First-principles data

Task: estimate the r2SCAN meta-GGA result for S substituting for Ir at the IrAl(110)/Ta-terminated WC-type TaN(0001) coincidence interface (1 solute per 1.14 nm², 9:16 surface unit cell match, twist angle 5.9°, TaN strain -0.4% and -4.2%) (remark: this method missed its lab check; an idealized interface, with no sites tried inside the TaN; the host has moments that may be an artifact; the conductor would break within itself first).
Answer: Rice-Wang change in the work of separation per solute atom (negative if embrittling) (solute on the TaN fracture surface) -3.88 eV and change in the work of separation per area (solute on the TaN fracture surface) -0.55 J/m²

Task: estimate the ωB97X-D3(BJ) result for the transition state of the gas-phase ligand exchange Pt(acac)2 + SiCl4 → Pt(acac)Cl + SiCl3OC(CH3)(CHC(CH3)(O)) (singlet path, step 1 of 2; acac: acetylacetonate).
Answer: magnitude of the imaginary frequency 148 cm-1 and total Hirshfeld charge on the first reactant's atoms 0.28 e

Q: What does rev-vdW-DF2 give for the reaction of PtF6 gas with 3 CH3CH(CH3)OH gas to form solid platinum, 3 CH3C(CH3)O(g) and 6 HF(g) (remark: this method missed its lab check, putting depositions too far uphill)?
A: The electronic reaction energy is -6.38 eV, the reaction free energy with each gas at 1 bar (200 °C) is -10.33 eV, the reaction free energy with each gas at 1 bar (300 °C) is -11.08 eV and the reaction free energy with each gas at 1 bar (400 °C) is -11.83 eV.

Q: What does r²SCAN+rVV10 give for a gain peak (mostly the antisymmetric deformation of CH3 bonded to N; the lower in wavenumber of 2 such) in the infrared difference spectrum (after less before, reacting groups only, field normal to the surface, 20 cm-1 line width) of the step N-H* + Hf(NMe2)4 → N-Hf(NMe2)3* + HNMe2 on AlN(10-10) fully covered with Al–NH2 and N–H groups (one adsorbate per top-layer Al or N) (simulation cell of 0.9 nm²) (remark: not checked against measurements; noisy force constants; the product may have lower forms)?
A: The infrared intensity gained (per cell, as that of one line of the same height) is 4.8 km/mol.

Task: estimate the HSE06 hybrid DFT result for wurtzite ZnO with Sc on 12.5% of the cation sites and compensating vacancies on 6.25% of the cation sites (stress-free, one quasi-random Zn39Sc6O48 cell) (remark: not checked against measurements).
Answer: static permittivity perpendicular to c (at fixed strain) 8.22 and static permittivity along c (at fixed strain) 10.63

Task: estimate the r²SCAN on HSE06 geometries result for Ge on Y's site next to a vacancy of O in cubic Y2O3 (Ia-3) (charge -2, spin 1/2, on the Y site with 6 O at a mean 2.28 Å, about C1 symmetry, nucleus: Y with 5 O at 2.20 to 2.36 Å and 1 Ge at 2.94 Å, 2.94 Å from the atom with the most spin).
Answer: net spin on the atom (in its Voronoi cell) 0.088 electrons

Task: estimate the r2SCAN meta-GGA result for an In atom (with a share of the trapped electrons; neighbours O at 2.09, 2.14 and 2.19 Å; nearest metal Ga at 3.04 Å; 4.76 Å from the defect) at an O vacancy holding one H (charge -1; as H on metal; the missing O was bonded to 1 In and 2 Zn; nearest metals Zn at 1.8 Å, Zn at 2.0 Å, In at 2.1 Å, In at 3.3 Å and Ga at 3.4 Å) in amorphous In-Ga-Zn-O (In:Ga:Zn = 3:1:2) (remark: not checked against measurements; a learned potential made the glass; it may ionize in a larger cell; metals trap two of the electrons, and in HSE06 such forms are almost never as stable as charge +1; without the cell's charged background, about 0.2 eV higher per unit of positive charge; with the core hole its sign may differ).
Answer: initial-state In 1s binding-energy shift (relative to its element's mean in the defect-free film) -0.10 eV and initial-state In 1s binding-energy shift (relative to the same atom without the defect) -0.16 eV

Q: What does r²SCAN+rVV10 give for a supported Pd_5 cluster on bare RuO2(110) (lowest total energy among the structures sampled, no cluster-surface reaction) (remark: this method missed its lab check; the slab's magnetism may be an artefact)?
A: The binding energy per atom against isolated adatoms (positive if bound) is 0.85 eV, the energy to detach one atom as an isolated adatom is 1.45 eV, the binding energy per atom against free atoms (positive if bound) is 3.46 eV and the energy to split into adsorbed clusters of 3 and 2 atoms is 2.02 eV.